First-principles data

r2SCAN + T-matrix and Boltzmann transport predicts that the point defect C$_\text{B}$ in cubic BN (neutral, 1 unpaired electron, 1e20 defects/cm³) (remark: this method missed its lab check; leaves out scattering by the defect's spin or reorientation) has a mean phonon-defect scattering rate from the force-constant change alone (3 THz) of 0.040 ns⁻¹, a mean phonon-defect scattering rate from the force-constant change alone (4 THz) of 0.13 ns⁻¹, a mean phonon-defect scattering rate from the force-constant change alone (6 THz) of 0.74 ns⁻¹, a mean phonon-defect scattering rate from the force-constant change alone (8 THz) of 2.9 ns⁻¹, a mean phonon-defect scattering rate from the force-constant change alone (12 THz) of 26 ns⁻¹ and a mean phonon-defect scattering rate from the force-constant change alone (16 THz) of 63 ns⁻¹.
HSE06 (partly with r2SCAN force constants) + T-matrix and Boltzmann transport gives Sn on Ga's site in beta-Ga2O3 (C2/m) (octahedral Ga site, charge +1, no free-carrier scattering, 1e20 defects/cm³) (remark: the same calculation in r2SCAN missed its lab check on dopants that give free carriers; the defect's scattering is probably a little low; the longest shear waves are probably too slow) a mean phonon-defect scattering rate from the force-constant change alone (1 THz) of 0.037 ns⁻¹.
HSE06 (partly with r2SCAN force constants) + T-matrix and Boltzmann transport predicts that N on C's site in C (Fd-3m) (charge +1, no free-carrier scattering, 1e20 defects/cm³) (remark: the same calculation in r2SCAN missed its lab check on dopants that give free carriers) has a mean phonon-defect scattering rate from the force-constant change alone (4 THz) of 0.0034 ns⁻¹, a mean phonon-defect scattering rate from the force-constant change alone (6 THz) of 0.019 ns⁻¹, a mean phonon-defect scattering rate from the force-constant change alone (8 THz) of 0.064 ns⁻¹, a mean phonon-defect scattering rate from the force-constant change alone (12 THz) of 0.37 ns⁻¹, a mean phonon-defect scattering rate from the force-constant change alone (16 THz) of 1.8 ns⁻¹ and a mean phonon-defect scattering rate from the force-constant change alone (24 THz) of 8.7 ns⁻¹.
PBEsol (partly with r2SCAN force constants) + T-matrix and Boltzmann transport gives N on O's site in MgO (Fm-3m) (neutral, 1 unpaired electron, 1e20 defects/cm³) (remark: the same calculation in r2SCAN missed its lab check; leaves out scattering by the defect's spin or reorientation; the change in the bonds probably reaches beyond the atoms calculated; sensitive to a small gap between the defect's levels) a mean phonon-defect scattering rate from the force-constant change alone (2 THz) of 0.49 ns⁻¹, a mean phonon-defect scattering rate from the force-constant change alone (3 THz) of 2.8 ns⁻¹, a mean phonon-defect scattering rate from the force-constant change alone (4 THz) of 11 ns⁻¹, a mean phonon-defect scattering rate from the force-constant change alone (6 THz) of 51 ns⁻¹, a mean phonon-defect scattering rate from the force-constant change alone (8 THz) of 64 ns⁻¹ and a mean phonon-defect scattering rate from the force-constant change alone (12 THz) of 78 ns⁻¹.
PBEsol (partly with r2SCAN force constants) + T-matrix and Boltzmann transport gives the point defect Cu$_\text{C}$ in 4H-SiC (P6$_{3}$mc, hexagonal) (4H polytype, quasi-cubic (k) C site, charge +3, Cu relaxed off the site, no free-carrier scattering, 1e20 defects/cm³) (remark: the same calculation in r2SCAN missed its lab check on dopants that give free carriers; the defect's scattering is probably a little low; from a small supercell, whose images affect the defect strongly) a mean phonon-defect scattering rate from the force-constant change alone (2 THz) of 0.74 ns⁻¹, a mean phonon-defect scattering rate from the force-constant change alone (3 THz) of 5.4 ns⁻¹, a mean phonon-defect scattering rate from the force-constant change alone (4 THz) of 66 ns⁻¹, a mean phonon-defect scattering rate from the force-constant change alone (6 THz) of 130 ns⁻¹, a mean phonon-defect scattering rate from the force-constant change alone (8 THz) of 140 ns⁻¹ and a mean phonon-defect scattering rate from the force-constant change alone (12 THz) of 180 ns⁻¹.
PBEsol (partly with r2SCAN force constants) + T-matrix and Boltzmann transport predicts that the point defect Sc$_\text{Al}$ in 2H-AlN (neutral, 1e20 defects/cm³) (remark: the same calculation in r2SCAN missed its lab check) has a mean phonon-defect scattering rate from the force-constant change alone (2 THz) of 0.33 ns⁻¹, a mean phonon-defect scattering rate from the force-constant change alone (3 THz) of 1.9 ns⁻¹, a mean phonon-defect scattering rate from the force-constant change alone (4 THz) of 7.4 ns⁻¹, a mean phonon-defect scattering rate from the force-constant change alone (6 THz) of 80 ns⁻¹, a mean phonon-defect scattering rate from the force-constant change alone (8 THz) of 40 ns⁻¹ and a mean phonon-defect scattering rate from the force-constant change alone (12 THz) of 9.2 ns⁻¹.
r2SCAN + T-matrix and Boltzmann transport gives C on Si's site in β-Si3N4 (P63/m) (neutral, 1e20 defects/cm³) (remark: this method missed its lab check; this method makes the pure crystal's conductivity far too high) a mean phonon-defect scattering rate from the force-constant change alone (2 THz) of 0.098 ns⁻¹, a mean phonon-defect scattering rate from the force-constant change alone (3 THz) of 0.93 ns⁻¹, a mean phonon-defect scattering rate from the force-constant change alone (4 THz) of 1.7 ns⁻¹, a mean phonon-defect scattering rate from the force-constant change alone (6 THz) of 8.4 ns⁻¹, a mean phonon-defect scattering rate from the force-constant change alone (8 THz) of 33 ns⁻¹ and a mean phonon-defect scattering rate from the force-constant change alone (12 THz) of 65 ns⁻¹.
PBEsol (partly with r2SCAN force constants) + T-matrix and Boltzmann transport gives the point defect O$_\text{i}$ in wurtzite GaN (P6$_{3}$mc, hexagonal) (charge +1, 1 unpaired electron, no free-carrier scattering, 1e20 defects/cm³) (remark: the same calculation in r2SCAN missed its lab check on dopants that give free carriers; the defect's scattering is probably a little low; leaves out scattering by the defect's spin or reorientation; from a small supercell, whose images affect the defect strongly) a mean phonon-defect scattering rate from the force-constant change alone (1 THz) of 0.067 ns⁻¹, a mean phonon-defect scattering rate from the force-constant change alone (1.5 THz) of 0.40 ns⁻¹, a mean phonon-defect scattering rate from the force-constant change alone (2 THz) of 1.7 ns⁻¹, a mean phonon-defect scattering rate from the force-constant change alone (3 THz) of 23 ns⁻¹, a mean phonon-defect scattering rate from the force-constant change alone (4 THz) of 70 ns⁻¹ and a mean phonon-defect scattering rate from the force-constant change alone (6 THz) of 40 ns⁻¹.
HSE06 (partly with r2SCAN force constants) + T-matrix and Boltzmann transport gives W on Al's site in α-Al2O3 (R-3c) (charge +3, no free-carrier scattering, 1e20 defects/cm³) (remark: the same calculation in r2SCAN missed its lab check on dopants that give free carriers; the defect's scattering is probably a little low) a mean phonon-defect scattering rate from the force-constant change alone (2 THz) of 1.5 ns⁻¹, a mean phonon-defect scattering rate from the force-constant change alone (3 THz) of 8.8 ns⁻¹, a mean phonon-defect scattering rate from the force-constant change alone (4 THz) of 37 ns⁻¹, a mean phonon-defect scattering rate from the force-constant change alone (6 THz) of 230 ns⁻¹, a mean phonon-defect scattering rate from the force-constant change alone (8 THz) of 210 ns⁻¹ and a mean phonon-defect scattering rate from the force-constant change alone (12 THz) of 200 ns⁻¹.
PBEsol (partly with r2SCAN force constants) + T-matrix and Boltzmann transport gives the point defect Mn$_\text{Si}$ in diamond cubic Si (Fd$\bar{3}$m, cubic) (neutral, 3 unpaired electrons, 1e20 defects/cm³) (remark: the same calculation in r2SCAN missed its lab check; leaves out scattering by the defect's spin or reorientation; rough, as its electronic state depends on the k-points; rough, as an atom is too loosely held to be harmonic) a mean phonon-defect scattering rate from the force-constant change alone (1 THz) of 900 ns⁻¹, a mean phonon-defect scattering rate from the force-constant change alone (1.5 THz) of 140 ns⁻¹, a mean phonon-defect scattering rate from the force-constant change alone (2 THz) of 66 ns⁻¹, a mean phonon-defect scattering rate from the force-constant change alone (3 THz) of 190 ns⁻¹, a mean phonon-defect scattering rate from the force-constant change alone (4 THz) of 120 ns⁻¹ and a mean phonon-defect scattering rate from the force-constant change alone (6 THz) of 110 ns⁻¹.